{"compound": "bare diamond(100), with symmetric dimers (2×1)", "system": "C atom (bonded to H, N and C) of intact adsorbed pyridine, surface coverage 0.99 nm⁻²", "method": "PBEsol ΔSCF on r²SCAN+rVV10 geometries", "remark": "not checked against measurements", "core-level C 1s binding-energy shift relative to C bonded to H, N and C in gaseous pyridine [eV]": -0.37}
{"compound": "bare InP(110)", "system": "C atom (in C6H18N3Ti; bonded to 3 H and N; one of 6 alike) of the adsorbed product of the step Ti(NMe2)4 → Ti(NMe2)3* + NMe2*, coverage 0.68 per nm²", "method": "r²SCAN ΔSCF on r²SCAN+rVV10 geometries", "remark": "not checked against measurements; the product may have lower forms", "C 1s BE shift, ref. C bonded to 3 H and N in gaseous Ti(NMe2)4, averaged over 8 such atoms [eV]": -0.11, "initial-state part of the C 1s shift (relative to C bonded to 3 H and N in gaseous Ti(NMe2)4, a mean over 8 such atoms) [eV]": 1.37, "final-state (screening) part of the C 1s shift (relative to C bonded to 3 H and N in gaseous Ti(NMe2)4, a mean over 8 such atoms) [eV]": -1.48}
{"compound": "β-Si3N4(0001) surface with 6.0 NH2 and 6.0 NH groups per nm²", "system": "C atom (in a molecule with no bond to the surface; bonded to 3 H and C; one of 4 alike) of intact adsorbed SiH2(NEt2)2, surface coverage 0.67 nm⁻²", "method": "HSE06 ΔSCF on r²SCAN+rVV10 geometries", "remark": "not checked against measurements", "C 1s CLS referenced to C bonded to 3 H and C in the free SiH2(NEt2)2 molecule [eV]": -0.94}
{"compound": "4H-SiC", "space_group": "P63mc", "system": "Al on Si's site next to As on Si's site, 4H polytype, charge 0, on the Si site with 4 C at 1.89 to 1.90 Å and the Si site with 4 C at 1.88 to 1.89 Å, atom: C with 2 Si at 1.87 Å, 1 As at 1.89 Å and 1 Al at 1.99 Å, 1.9 Å from the defect", "method": "r²SCAN ΔSCF", "remark": "such values missed their lab check", "C 1s BE shift referenced to the same crystallographic site in the pristine host [eV]": 0.10, "C 1s core-level binding energy shift relative to the average over C sites in the perfect crystal [eV]": 0.13, "C 1s initial-state CLS vs. the equivalent site in defect-free bulk [eV]": 0.18, "ΔEB(C 1s) due to final-state effects (vs. the same site in the pristine host) [eV]": -0.08}
{"compound": "bare bixbyite In2O3(111)", "system": "C atom (bonded to H and 2 C) of intact adsorbed acetylacetone (enol), coverage 0.56 per nm²", "method": "HSE06 ΔSCF on r²SCAN+rVV10 geometries", "remark": "not checked against measurements; at best metastable, as a reacted form is lower", "C 1s core-electron binding energy shift (ΔCEBE) from the C whose bonded neighbours are H and 2 C in gas-phase H(acac) [eV]": -1.46}
{"compound": "Ir(111) surface with a 1/4 ML (2×2) oxygen overlayer in fcc hollow sites", "system": "C atom (bonded to 2 H and O, and to Ir of the surface) of intact adsorbed HCHO, surface coverage 0.98 nm⁻²", "method": "PBEsol ΔSCF on r²SCAN+rVV10 geometries", "remark": "not checked against measurements; at best metastable, as a reacted form is lower", "ΔBE(C 1s) vs. C bonded to 2 H and O in HCHO(g) (adsorbate-free surface work function added) [eV]": -4.43}
{"compound": "diamond-cubic Ge", "space_group": "Fd-3m", "system": "Bi on Ge's site next to C on Ge's site, at the measured lattice, charge -1, atom: C with 3 Ge at 1.98 to 2.00 Å, part of the defect", "method": "r²SCAN ΔSCF", "remark": "such values missed their lab check; one k-point can split like atoms by about 0.3 eV; less sure, as charge may have moved towards the hole", "C 1s XPS chemical shift vs. C on the Ge site (q = 0) [eV]": -1.61, "final-state contribution to the C 1s core-level shift relative to C on the Ge site in charge state 0 [eV]": -0.25}
{"compound": "hydroxylated monoclinic HfO2(-111), with 2.3 terminal OH and 2.3 bridging OH per nm²", "system": "C atom (in C7H12HfNO; bonded to H, 2 C and Hf; one of 5 alike) of the adsorbed product of the step O-Hf(C5H5)(NMe2)2* + H2O → O-Hf(C5H5)(NMe2)(OH)* + HNMe2 (earlier: HfCp(NMe2)3 binds at O-H and loses NMe2 as HNMe2), coverage 0.76 per nm²", "method": "HSE06 ΔSCF on r²SCAN+rVV10 geometries", "remark": "not checked against measurements; the product may have lower forms", "C 1s binding energy shift relative to C bonded to H, 2 C and Hf in gas-phase HfCp(NMe2)3 [eV]": -0.03}
{"compound": "clean Rh(111)", "system": "C atom (bonded to H and 2 C, and to Rh of the surface; one of 6 alike) of intact adsorbed CoCp2, surface coverage 1.01 nm⁻²", "method": "RPBE ΔSCF on r²SCAN+rVV10 geometries", "remark": "not checked against measurements; partly dissociated, with a bond stretched by over 18%; includes a rearrangement of the slab", "C 1s BE shift from C with 4 bonded H neighbors in CH4 vapor (WF of the adsorbate-free surface added) [eV]": -1.64}
{"compound": "clean Ru(0001)", "system": "C atom (bonded to 3 H and C, and to Ru of the surface) of intact adsorbed Mo(NtBu)2(NMe2)2, surface coverage 0.63 nm⁻²", "method": "RPBE ΔSCF on r²SCAN+rVV10 geometries", "remark": "not checked against measurements; partly dissociated, with a bond stretched by over 18%", "core-level C 1s binding-energy shift (relative to C bonded to 3 H and C in gaseous Mo(NtBu)2(NMe2)2, after adding the adsorbate-free surface's work function) [eV]": -0.65}
{"compound": "gaseous cyclopentadiene (CpH)", "system": "C atom (bonded to 2 H and 2 C), molecule in vacuo", "method": "all-electron r²SCAN ΔSCF on r²SCAN+rVV10 geometries", "ΔBE(C 1s) vs. gas-phase CH4 (reference C bonded to 4 H) [eV]": 0.09}
{"compound": "clean Co(0001)", "system": "C atom (in C6H14N; bonded to H, N and 2 C; one of 2 alike) of the adsorbed product of the step SiH3(NiPr2) → SiH3* + NiPr2*, surface coverage 1.19 nm⁻²", "method": "RPBE ΔSCF on r²SCAN+rVV10 geometries", "remark": "not checked against measurements; the product may have lower forms", "core-level C 1s binding-energy shift (relative to C bonded to H, N and 2 C in gaseous SiH3(NiPr2), after adding the adsorbate-free surface's work function) [eV]": -1.30}
{"compound": "(101) face of alpha-cristobalite SiO2 carrying 4.9 hydroxyls per square nanometre as single silanols", "system": "C atom (in C4H12NOSi; bonded to 2 H, N and C; one of 2 alike) of the adsorbed product of the step O-SiH2(NEt2)* + N2O → O-SiH(NEt2)(OH)* + N2 (earlier: SiH2(NEt2)2 binds at O-H and loses NEt2 as HNEt2), surface coverage 0.61 nm⁻²", "method": "HSE06 ΔSCF on r²SCAN+rVV10 geometries", "remark": "not checked against measurements; the product may have lower forms", "C 1s binding energy shift relative to the C bonded to 2 H, N and C in SiH2(NEt2)2 vapor [eV]": -0.18}
{"compound": "bare RuAl(110)", "system": "C atom (bonded to H and 2 C, and to Ru of the surface; one of 4 alike) of intact adsorbed (benzene)(1,3-cyclohexadiene)ruthenium, coverage 1.00 per nm²", "method": "RPBE ΔSCF on r²SCAN+rVV10 geometries", "remark": "not checked against measurements; partly dissociated, with a bond stretched by over 18%; at best metastable, as a reacted form is lower", "core-level C 1s binding-energy shift (relative to C bonded to H, 2 C and Ru in gaseous Ru(C6H6)(chd), a weighted mean over 8 such atoms, after adding the adsorbate-free surface's work function) [eV]": -1.26}
{"compound": "SiO2 on the basal planes of 4H-SiC", "system": "C atom (bonded to 1 H at 1.09 Å and 3 Si at 1.85 to 1.86 Å; bonded to the added H; 3.9 Å into the 4H-SiC from the interface at the Si face (0001) of 4H-SiC) at a Si vacancy with added 2 H (charge -2; 3.4 Å into the 4H-SiC from the interface at the Si face (0001) of 4H-SiC) in a stack", "method": "PBEsol ΔSCF on HSE06 geometries", "remark": "atoms' shifts narrowly missed their lab check; one small model of the interface", "C 1s BE shift (reference: mean peak position inside defect-free 4H-SiC) [eV]": -0.99, "initial-state contribution to the C 1s core-level shift relative to the mean line position inside defect-free 4H-SiC [eV]": -1.28, "screening term in ΔEB(C 1s), with the mean line inside the defect-free 4H-SiC taken as zero [eV]": 0.29}
{"compound": "hydroxylated rutile SnO2(110) with 4.7 terminal and 4.7 bridging OH per nm²", "system": "C atom (in C2H5O; bonded to 2 H, O and C) of the adsorbed product of the step OH* + EtOH → OEt* + H2O, surface coverage 0.78 nm⁻²", "method": "r²SCAN ΔSCF on r²SCAN+rVV10 geometries", "remark": "not checked against measurements; the product may have lower forms", "ΔBE C 1s vs. C bonded to 2 H, O and C in EtOH(g) [eV]": -1.34, "initial-state part of the C 1s shift (relative to C bonded to 2 H, O and C in gaseous EtOH) [eV]": 0.12, "final-state (screening) part of the C 1s shift (relative to C bonded to 2 H, O and C in gaseous EtOH) [eV]": -1.46}
{"compound": "GaN(0001) slab with a mixed top termination of 75% Ga–OH and 25% Ga–H2O", "system": "C atom (in C6H8N, which has no bond to the surface; bonded to H and 2 C; one of 5 alike) of reacted aniline (turned into C6H8N (with H from the slab, with no bond to the surface)), surface coverage 0.95 nm⁻²", "method": "HSE06 ΔSCF on r²SCAN+rVV10 geometries", "remark": "not checked against measurements; the slab has an unscreened polarization field; the surface is metastable, as it has a lower form; other products may be lower", "C 1s binding energy shift referenced to the C bonded to H and 2 C in gas-phase C6H5NH2, average of 5 such atoms [eV]": 0.39}
{"compound": "clean AlN(10-10)", "system": "C atom (bonded to 2 C and F) of intact adsorbed hexafluorobutadiene, surface coverage 1.08 nm⁻²", "method": "HSE06 ΔSCF on r²SCAN+rVV10 geometries", "remark": "not checked against measurements; at best metastable, as a reacted form is lower; less sure, as electrons probably drifted into a level that the hole pulls down", "ΔEB(C 1s) relative to C(2 C, F) in gaseous C4F6 [eV]": -1.85}
{"compound": "gaseous hexafluorobutadiene (C4F6)", "system": "C atom (bonded to 2 C and F; one of 2 alike), molecule in vacuo", "method": "all-electron r²SCAN ΔSCF on r²SCAN+rVV10 geometries", "ΔBE(C 1s) vs. gas-phase CH4 (reference C bonded to 4 H) [eV]": 3.19}
{"compound": "clean Cu(100)", "system": "C atom (in CH3In; bonded to 3 H and In) of reacted InMe3 (split into CH3In (on Cu) and 2 × CH3 (on Cu)), surface coverage 0.99 nm⁻²", "method": "r²SCAN ΔSCF on r²SCAN+rVV10 geometries", "remark": "not checked against measurements; other products may be lower; a charge-transfer final state, so the main line may lie higher", "ΔBE(C 1s) vs. C bonded to 3 H and In in InMe3(g) (adsorbate-free surface work function added) [eV]": -0.91, "final-state (screening) part of the C 1s shift (relative to C bonded to 3 H and In in gaseous InMe3, after adding the adsorbate-free surface's work function) [eV]": -2.07}
{"compound": "Si(100)-(2×1) with the dangling bond of every dimer atom saturated by one F", "system": "C atom (in C5H2F6O2; bonded to 3 F and C; C-F 1.34 Å, C-C 1.52 Å) of reacted hexafluoroacetylacetone (enol) (inserted into a surface Si-Si bond), surface coverage 0.85 nm⁻²", "method": "HSE06 ΔSCF on r²SCAN+rVV10 geometries", "remark": "not checked against measurements; other products may be lower", "C 1s CLS (reference: C in gas-phase Hhfac, bonded to 3 F and C, heavy-neighbour distances 1.32, 1.34, 1.35, 1.54 Å) [eV]": -1.03}
{"compound": "clean W(110)", "system": "C atom (bonded to H and 2 C, and to 2 W of the surface; one of 3 alike) of intact adsorbed HfCp(NMe2)3, surface coverage 0.88 nm⁻²", "method": "RPBE ΔSCF on r²SCAN+rVV10 geometries", "remark": "not checked against measurements; partly dissociated, with a bond stretched by over 18%", "core-level C 1s binding-energy shift (relative to C bonded to H, 2 C and Hf in gaseous HfCp(NMe2)3, after adding the adsorbate-free surface's work function) [eV]": -0.92}
{"compound": "O(2×1)/Mo(110) with threefold-hollow adsorption at θ_O = 0.5", "system": "C atom (in C6H14N; bonded to H, N and 2 C; C-N 1.49 Å, C-C 1.53 to 1.54 Å) of the adsorbed product of the step SiH3(NiPr2) → SiH3* + NiPr2*, surface coverage 0.89 nm⁻²", "method": "RPBE ΔSCF on r²SCAN+rVV10 geometries", "remark": "not checked against measurements; the product may have lower forms", "core-level C 1s binding-energy shift (relative to C bonded to H, N and 2 C in gaseous SiH3(NiPr2), after adding the adsorbate-free surface's work function) [eV]": -1.18}
{"compound": "gaseous propionic acid (EtCOOH)", "system": "C atom (bonded to 3 H and C), molecule in vacuo", "method": "CCSD(T) with a fixed core hole on r²SCAN+rVV10 geometries", "ΔBE(C 1s) vs. gas-phase CH4 (reference C bonded to 4 H) [eV]": 0.09}
{"compound": "OH-terminated m-ZrO2(001) (7.5 bridging OH nm⁻²)", "system": "C atom (in C8H24N4Ta; bonded to 3 H and N; one of 8 alike) of the adsorbed product of the step O-H* + Ta(NMe2)5 → O-Ta(NMe2)4* + HNMe2, surface coverage 0.93 nm⁻²", "method": "r²SCAN ΔSCF on r²SCAN+rVV10 geometries", "remark": "not checked against measurements; the product may have lower forms", "carbon 1s core-level binding-energy shift relative to C bonded to 3 H and N in gaseous Ta[N(CH3)2]5 [eV]": -0.37, "initial-state part of the C 1s shift (relative to C bonded to 3 H and N in gaseous Ta(NMe2)5) [eV]": 0.63, "final-state (screening) part of the C 1s shift (relative to C bonded to 3 H and N in gaseous Ta(NMe2)5) [eV]": -1.00}
{"compound": "bare CoSi2(111), ending in a Si-Co-Si trilayer", "system": "C atom (bonded to 3 H and N; one of 4 alike) of intact adsorbed Zr(NEtMe)4, coverage 0.91 per nm²", "method": "RPBE ΔSCF on r²SCAN+rVV10 geometries", "remark": "not checked against measurements", "core-level C 1s binding-energy shift (relative to C bonded to 3 H and N in gaseous Zr(NEtMe)4, a mean over 4 such atoms, after adding the adsorbate-free surface's work function) [eV]": -0.24}
{"compound": "α-Al2O3", "space_group": "R-3c", "system": "C on Al's site next to Cl on O's site, charge 0, atom: C with 2 O at 1.39 to 1.41 Å, 1 Cl at 2.01 Å and 1 Al at 2.17 Å, part of the defect", "method": "HSE06 ΔSCF on r²SCAN geometries", "remark": "such values missed their lab check", "C 1s XPS chemical shift vs. C on the Al site (q = +1) [eV]": -4.09}
{"compound": "hydroxylated anatase TiO2(001) surface (4.7 terminal OH/nm²)", "system": "C atom (bonded to 3 H and C) of intact adsorbed Si(nPr)Cl3, surface coverage 0.78 nm⁻²", "method": "r²SCAN ΔSCF on r²SCAN+rVV10 geometries", "remark": "not checked against measurements; the real surface's full reconstruction is left out", "core-level C 1s binding-energy shift (relative to C bonded to 3 H and C in gaseous Si(nPr)Cl3) [eV]": -1.00, "initial-state part of the C 1s shift (relative to C bonded to 3 H and C in gaseous Si(nPr)Cl3) [eV]": -0.03, "final-state (screening) part of the C 1s shift (relative to C bonded to 3 H and C in gaseous Si(nPr)Cl3) [eV]": -0.97}
{"compound": "hydroxylated hexagonal (wurtzite) ZnO(10-10) with terminal OH at 3.0, bridging OH at 3.0 and H2O at 3.0 per nm²", "system": "C atom (in C6H18N3Zr; bonded to 3 H and N; one of 6 alike) of the adsorbed product of the step O-H* + Zr(NMe2)4 → O-Zr(NMe2)3* + HNMe2, surface coverage 0.75 nm⁻²", "method": "HSE06 ΔSCF on r²SCAN+rVV10 geometries", "remark": "not checked against measurements; the product may have lower forms", "C 1s CLS relative to gas-phase Zr(NMe2)4 reference (C bonded to 3 H and N, mean over 8 atoms) [eV]": -0.88}
{"compound": "bare MgO(100)", "system": "C atom (bonded to 3 H and C; one of 4 alike) of intact adsorbed Hf(NEtMe)4, coverage 0.71 per nm²", "method": "PBEsol ΔSCF on r²SCAN+rVV10 geometries", "remark": "not checked against measurements", "carbon 1s core-electron binding energy shift (ΔCEBE) from the C site with 3 H and one C as bonded neighbours in an isolated TEMAH molecule [eV]": -0.85}
{"compound": "pristine NiSi(010) in the Pnma setting with b as the smallest lattice parameter", "system": "C atom (bonded to N and 3 C) of intact adsorbed Ta(NtBu)(NEt2)3, surface coverage 0.44 nm⁻²", "method": "PBEsol ΔSCF on r²SCAN+rVV10 geometries", "remark": "not checked against measurements; the thin slab distorts; the surface is metastable, as it has a lower form; the hole is probably overscreened in this small cell; a charge-transfer final state, so the main line may lie higher", "core-level C 1s binding-energy shift (relative to C bonded to N and 3 C in gaseous Ta(NtBu)(NEt2)3, after adding the adsorbate-free surface's work function) [eV]": 0.49}